Simulation summary

Formula & System & Functional & Remark & Quadrupole coupling C_Q of ¹⁷O [MHz] \\
\hline
low-density a-InGaZnO4 (ρ = 4.75 g/cm³) & O atom (bonded to 3 In at 2.06 to 2.12 Å), non-defective cell, melt-quench realization 3 & HSE06 on r2SCAN geometries & such values missed their lab check; a learned potential made the glass & 4.25 \\